According to r2SCAN with semicore states, an In atom (bonded to 6 O at 2.14 to 2.30 Å) in low-density amorphous InGaZnO4 (5.24 g/cm³) (pristine, quenched model 2) (remark: such values missed their lab check, which had only other elements; a learned potential made the glass) has a ¹¹⁵In nuclear quadrupole coupling constant (C_Q) of 61 MHz.